Calculated properties

| compound | space group | case | method | remark | result |
|---|---|---|---|---|---|
| the gas-phase dissociative ionization e⁻ + HfCp(NH2)3 → Hf(NH2)3⁺ + Cp + 2 e⁻ | - | - | r²SCAN-D4//ωB97X-D3(BJ) | not checked against measurements | Eth (thermochemical, 0 K) 9.95 eV |
| gaseous MgI(OH)⁻ | - | doublet, anion of: hydroxoiodomagnesium | ωB97X-D3(BJ) | - | ZPVE 0.351 eV |
| sinoite (disilicon dinitride oxide) | - | phosphorus atom occupying a silicon lattice site, charge 0, spin 1/2, about C1 symmetry, nucleus: Si with 1 O at 1.62 Å and 3 N at 1.71 to 1.73 Å, 3.02 Å from the atom with the most spin | PBEsol on HSE06 geometries | this charge is never the stable one | spin-up minus spin-down electron count in the atom's Voronoi cell 0.014 electrons |
| elemental rhodium | Fm3̄m | (111)[112̄] shear superimposed on a constant hydrostatic tensile stress of 2 GPa, other stress components relaxed, stress and strain relative to the hydrostatic state | r²SCAN | - | d_min(Rh–Rh) at peak stress (neighbor pairs of the unstrained lattice) 2.65 Å; largest separation of initially neighboring rhodium atoms at the highest stress reached 2.90 Å |
| gaseous ZrCp | - | name: (cyclopentadienyl)zirconium | ωB97M-V//ωB97X-D3(BJ) | a ground state's spin is unsure | Zr 4d contribution to the orbital from which the electron is removed in vertical ionisation 88 %; C 2p contribution to the orbital from which the electron is removed in vertical ionisation 9 %; RMS radius of the vertically ionized orbital 1.6 Å |
| m-zirconium(IV) oxide | - | tin atom occupying a zirconium lattice site, q = -2 | r²SCAN | such values missed their lab check | O 1s EB(defective) − EB(pristine) in the initial-state picture for an atom 2.1 Å from the defect centre -0.41 eV; O 1s EB(defective) − EB(pristine) in the initial-state picture for an atom 2.2 Å from the defect centre -0.57 eV; O 1s EB(defective) − EB(pristine) in the initial-state picture for an atom 2.3 Å from the defect centre -0.43 eV; initial-state ΔEB(O 1s) w.r.t. perfect crystal (avg. of 2 atoms at r = 2.5 Å from defect center, lower-valued of 2 site types at this r) -0.68 eV; initial-state O 1s core-level binding energy shift relative to the pristine crystal for an atom 2.5 Å from the defect center (higher value of 2 inequivalent site types at that distance) -0.51 eV; O 1s EB(defective) − EB(pristine) in the initial-state picture for an atom 2.6 Å from the defect centre -0.74 eV |
| decomposition of Si₂H₆* into SiH₃SiH₂* and H* over Si-terminated C54 TiSi₂(111) with CH₃CH(CH₃)O preadsorbed at 4.4 × 10¹⁴ cm⁻² | - | 1.36 nm² of surface per periodic cell | r²SCAN+rVV10//rev-vdW-DF2 | not checked against measurements; the surface itself rearranges; the layer rearranges into a lower form than its reference; an adsorbed state may be short-lived; the layer rearranges into a higher form than its reference, and a lower one may exist; the layer has a lower arrangement that the search missed; the search may have missed a lower arrangement of the layer | ΔE_rxn (species adsorbed separately) 0.44 eV |
| F migration at Ru(0001) (toward the bulk) | - | 1.7 F atoms/nm², from its most stable site on the surface to that 2.15 to 4.3 Å deep | RPBE on rescaled rev-vdW-DF2 geometries | not checked against measurements | overall ΔE‡ (no ZPE correction) 7.73 eV |
| dissociative (e, 2e) ionization of an isolated InH₃(CO) molecule into free CO and the loosely bound complex InH₃⁺ | - | - | B2GP-PLYP-D3(BJ)//ωB97X-D3(BJ) | not checked against measurements | Eth (thermochemical, 0 K) 9.73 eV |
| unsupported (010) nanosheet comprising 6 cationic layers of orthorhombic Pca21-Hf₀.₅Zr₀.₅O₂ | - | polar axis [001], Hf planes alternating with Zr planes, NH-for-O substitution at a coverage of 1 per 27 Å² on each surface | r²SCAN+rVV10 | not checked against measurements; sensitive to the arrangement of H | ⟨M–O⟩ bond length of 4-coordinated O at the higher-vacuum-level termination 2.20 Å; mean Bader charge on O atoms coordinated to 4 cations on the higher-vacuum-level face -1.35 e |
| the reaction CH3C(CH2)CH2* → tmm* + H* on Ru/Si-terminated CsCl-type RuSi(110) | - | tmm: trimethylenemethane | harmonic transition-state theory on RPBE//rev-vdW-DF2 | - | log10 kf(200 °C) in s⁻¹ 0.7; log10 kf(300 °C) in s⁻¹ 2.8; log10 kf(400 °C) in s⁻¹ 4.2; lg(k_rev/s⁻¹) at 300 °C, site-normalised, unit coverages 7.1 |
| Al₇ScN₈ | Cm | germanium atom occupying a scandium lattice site, chemically ordered alloy, elemental reservoirs (Δμi = 0 for all species) | rev-vdW-DF2 with HSE06 band edges | not checked against measurements | midgap formation energy 2.37 eV; stable charge state q at midgap EF 1 e |
| Mg-Ti co-doped h-BN-like GaN (4.17% Mg, 4.17% Ti of cation sites), constrained to be planar | - | relaxed lattice parameters and positions (zero stress), one Ga₄₄Mg₂Ti₂N₄₈ SQS, no configurational averaging | r²SCAN+rVV10 | not checked against measurements | a-axis lattice parameter 3.318 Å; c lattice parameter 4.661 Å |
| RP-structured Sr₃Hf₂O₇ | - | (001) film at +2% biaxial strain, space group Cmc21, the ideal Ruddlesden-Popper cell's axes a ≤ b | r²SCAN+rVV10 | not checked against measurements | cell length a 4.160 Å; b 4.160 Å; unit cell parameter c 20.491 Å; volume per formula unit 177.32 Å³; average inter-octahedral bond angle at the shared anions 161.8 degrees |
| activated complex in the gas-phase protolytic reaction between SiCl₄ and (CH₃)₃CNH₂ that yields SiCl₃NHC(CH₃)₃ and HCl | - | along the singlet reaction coordinate | ωB97X-D3(BJ) | - | breaking Si–Cl bond length 2.93 Å; order of the breaking silicon-chlorine bond from Mayer analysis 0.30; breaking H–N bond length 1.09 Å; order of the breaking hydrogen-nitrogen bond from Mayer analysis 0.72; r_Si–N (forming bond) 1.83 Å; Mayer bond order of the developing silicon–nitrogen bond 0.92 |
| the gas-phase dissociative ionization e⁻ + InCl2(PH3) → InCl2 + PH3⁺ + 2 e⁻ | - | - | PBE0-D3(BJ)//ωB97X-D3(BJ) | not checked against measurements | Eth (thermochemical, 0 K) 10.20 eV |